First-principles data

compound	case	functional	remark	result
isolated neutral Se–Xe atom pair	lowest-energy spin-unrestricted solution found	scalar-relativistic r2SCAN	-	N$_{α}$ − N$_{β}$ at R = 1.4 Å 0.00; N$_{α}$ − N$_{β}$ at R = 1.5 Å 0.00; N$_{α}$ − N$_{β}$ at R = 1.6 Å 0.00; N$_{α}$ − N$_{β}$ at R = 1.8 Å 0.00; N$_{α}$ − N$_{β}$ at R = 2 Å 0.00; N$_{α}$ − N$_{β}$ at R = 2.2 Å 0.00
an isolated pair of neutral Sb and Cs atoms	lowest electronic state found, spin-unrestricted	scalar-relativistic ωB97M-V	unlike r2SCAN's	N$_{α}$ − N$_{β}$ at R = 0.6 Å 2; N$_{α}$ − N$_{β}$ at R = 0.9 Å 2; N$_{α}$ − N$_{β}$ at R = 2.6 Å 0.00
an isolated pair of neutral Ga and Pd atoms	lowest electronic state found, spin-unrestricted	scalar-relativistic r2SCAN	-	N$_{α}$ − N$_{β}$ at R = 1.3 Å 1; N$_{α}$ − N$_{β}$ at R = 1.4 Å 1; N$_{α}$ − N$_{β}$ at R = 1.5 Å 1; N$_{α}$ − N$_{β}$ at R = 1.6 Å 1; N$_{α}$ − N$_{β}$ at R = 1.8 Å 1; N$_{α}$ − N$_{β}$ at R = 2 Å 1
isolated neutral Kr–In atom pair	lowest-energy spin-unrestricted solution found	scalar-relativistic r2SCAN	-	N$_{α}$ − N$_{β}$ at R = 0.3 Å 3; N$_{α}$ − N$_{β}$ at R = 0.35 Å 1; N$_{α}$ − N$_{β}$ at R = 0.4 Å 1; N$_{α}$ − N$_{β}$ at R = 0.45 Å 3; N$_{α}$ − N$_{β}$ at R = 0.5 Å 3; N$_{α}$ − N$_{β}$ at R = 0.6 Å 3
isolated neutral H–Ta atom pair	lowest-energy spin-unrestricted solution found	scalar-relativistic r2SCAN	-	N$_{α}$ − N$_{β}$ at R = 0.07 Å 6; N$_{α}$ − N$_{β}$ at R = 0.1 Å 6; N$_{α}$ − N$_{β}$ at R = 0.125 Å 6; N$_{α}$ − N$_{β}$ at R = 0.15 Å 6; N$_{α}$ − N$_{β}$ at R = 0.2 Å 6; N$_{α}$ − N$_{β}$ at R = 0.25 Å 6
isolated neutral Na–Rb atom pair	lowest-energy spin-unrestricted solution found	scalar-relativistic LDA	unlike r2SCAN's	N$_{α}$ − N$_{β}$ at R = 0.8 Å 0.00
isolated neutral Mg–Co atom pair	lowest-energy spin-unrestricted solution found	scalar-relativistic r2SCAN	spin-contaminated, so the true ground state's may differ	N$_{α}$ − N$_{β}$ at R = 1.4 Å 1; N$_{α}$ − N$_{β}$ at R = 1.5 Å 1; N$_{α}$ − N$_{β}$ at R = 1.6 Å 1
an isolated pair of neutral He and Pt atoms	lowest electronic state found, spin-unrestricted	scalar-relativistic CCSD(T)	unlike r2SCAN's	N$_{α}$ − N$_{β}$ at R = 1.8 Å 0.00
an isolated pair of neutral Br and Mo atoms	lowest electronic state found, spin-unrestricted	scalar-relativistic r2SCAN	spin-contaminated, so the true ground state's may differ	N$_{α}$ − N$_{β}$ at R = 0.3 Å 3
an isolated pair of neutral Ti and Lu atoms	lowest electronic state found, spin-unrestricted	scalar-relativistic r2SCAN	-	N$_{α}$ − N$_{β}$ at R = 0.3 Å 1; N$_{α}$ − N$_{β}$ at R = 0.35 Å 1; N$_{α}$ − N$_{β}$ at R = 0.4 Å 1; N$_{α}$ − N$_{β}$ at R = 0.45 Å 1; N$_{α}$ − N$_{β}$ at R = 0.5 Å 1; N$_{α}$ − N$_{β}$ at R = 0.6 Å 1
isolated neutral Sn–Lu atom pair	lowest-energy spin-unrestricted solution found	scalar-relativistic r2SCAN	-	N$_{α}$ − N$_{β}$ at R = 1.5 Å 1; N$_{α}$ − N$_{β}$ at R = 1.6 Å 1; N$_{α}$ − N$_{β}$ at R = 1.8 Å 1; N$_{α}$ − N$_{β}$ at R = 2 Å 1; N$_{α}$ − N$_{β}$ at R = 2.2 Å 1; N$_{α}$ − N$_{β}$ at R = 2.4 Å 1
isolated neutral Cl–Mn atom pair	lowest-energy spin-unrestricted solution found	scalar-relativistic r2SCAN	-	N$_{α}$ − N$_{β}$ at R = 0.5 Å 0.00; N$_{α}$ − N$_{β}$ at R = 0.6 Å 0.00; N$_{α}$ − N$_{β}$ at R = 0.7 Å 2; N$_{α}$ − N$_{β}$ at R = 0.8 Å 2; N$_{α}$ − N$_{β}$ at R = 0.9 Å 2; N$_{α}$ − N$_{β}$ at R = 1 Å 4
isolated neutral H–K atom pair	lowest-energy spin-unrestricted solution found	scalar-relativistic r2SCAN	-	N$_{α}$ − N$_{β}$ at R = 0.7 Å 2; N$_{α}$ − N$_{β}$ at R = 0.8 Å 2; N$_{α}$ − N$_{β}$ at R = 1 Å 0.00; N$_{α}$ − N$_{β}$ at R = 1.1 Å 0.00; N$_{α}$ − N$_{β}$ at R = 1.2 Å 0.00; N$_{α}$ − N$_{β}$ at R = 1.3 Å 0.00
isolated neutral Li–Zr atom pair	lowest-energy spin-unrestricted solution found	scalar-relativistic r2SCAN	-	N$_{α}$ − N$_{β}$ at R = 0.8 Å 1; N$_{α}$ − N$_{β}$ at R = 0.9 Å 1; N$_{α}$ − N$_{β}$ at R = 1 Å 1; N$_{α}$ − N$_{β}$ at R = 1.1 Å 1; N$_{α}$ − N$_{β}$ at R = 1.6 Å 3; N$_{α}$ − N$_{β}$ at R = 1.8 Å 5
isolated neutral Fe–Cu atom pair	lowest-energy spin-unrestricted solution found	scalar-relativistic r2SCAN	-	N$_{α}$ − N$_{β}$ at R = 0.7 Å 3; N$_{α}$ − N$_{β}$ at R = 0.8 Å 3; N$_{α}$ − N$_{β}$ at R = 0.9 Å 3; N$_{α}$ − N$_{β}$ at R = 1 Å 3; N$_{α}$ − N$_{β}$ at R = 1.1 Å 3; N$_{α}$ − N$_{β}$ at R = 1.2 Å 3
isolated neutral Kr–Sr atom pair	lowest-energy spin-unrestricted solution found	scalar-relativistic CCSD(T)	unlike r2SCAN's	N$_{α}$ − N$_{β}$ at R = 0.3 Å 0.00; N$_{α}$ − N$_{β}$ at R = 1.3 Å 2
isolated neutral Zr–Cs atom pair	lowest-energy spin-unrestricted solution found	scalar-relativistic r2SCAN	-	N$_{α}$ − N$_{β}$ at R = 0.35 Å 1; N$_{α}$ − N$_{β}$ at R = 0.4 Å 1; N$_{α}$ − N$_{β}$ at R = 0.45 Å 1; N$_{α}$ − N$_{β}$ at R = 0.5 Å 5; N$_{α}$ − N$_{β}$ at R = 0.6 Å 1; N$_{α}$ − N$_{β}$ at R = 0.7 Å 1
isolated neutral K–Tl atom pair	lowest-energy spin-unrestricted solution found	scalar-relativistic r2SCAN	-	N$_{α}$ − N$_{β}$ at R = 0.7 Å 2; N$_{α}$ − N$_{β}$ at R = 0.8 Å 2; N$_{α}$ − N$_{β}$ at R = 0.9 Å 2; N$_{α}$ − N$_{β}$ at R = 1 Å 2; N$_{α}$ − N$_{β}$ at R = 1.1 Å 2; N$_{α}$ − N$_{β}$ at R = 1.2 Å 2
an isolated pair of neutral Cs and Pb atoms	lowest electronic state found, spin-unrestricted	scalar-relativistic r2SCAN	-	N$_{α}$ − N$_{β}$ at R = 1.6 Å 1; N$_{α}$ − N$_{β}$ at R = 1.8 Å 1; N$_{α}$ − N$_{β}$ at R = 2 Å 1; N$_{α}$ − N$_{β}$ at R = 2.2 Å 1; N$_{α}$ − N$_{β}$ at R = 2.4 Å 1; N$_{α}$ − N$_{β}$ at R = 2.6 Å 3
isolated neutral Cr–In atom pair	lowest-energy spin-unrestricted solution found	scalar-relativistic LDA	unlike r2SCAN's	N$_{α}$ − N$_{β}$ at R = 0.3 Å 1; N$_{α}$ − N$_{β}$ at R = 0.5 Å 1; N$_{α}$ − N$_{β}$ at R = 0.6 Å 1; N$_{α}$ − N$_{β}$ at R = 1 Å 1; N$_{α}$ − N$_{β}$ at R = 1.2 Å 3; N$_{α}$ − N$_{β}$ at R = 1.6 Å 3
isolated neutral Ne–Zn atom pair	lowest-energy spin-unrestricted solution found	scalar-relativistic r2SCAN	-	N$_{α}$ − N$_{β}$ at R = 2.8 Å 0.00; N$_{α}$ − N$_{β}$ at R = 3 Å 0.00
an isolated pair of neutral Zr and Pt atoms	lowest electronic state found, spin-unrestricted	scalar-relativistic PBE0	unlike r2SCAN's	N$_{α}$ − N$_{β}$ at R = 0.35 Å 2; N$_{α}$ − N$_{β}$ at R = 0.4 Å 0.00
isolated neutral Rh–Lu atom pair	lowest-energy spin-unrestricted solution found	scalar-relativistic LDA	unlike r2SCAN's	N$_{α}$ − N$_{β}$ at R = 0.8 Å 0.00
isolated neutral Co–I atom pair	lowest-energy spin-unrestricted solution found	scalar-relativistic PBE0	unlike r2SCAN's	N$_{α}$ − N$_{β}$ at R = 0.35 Å 2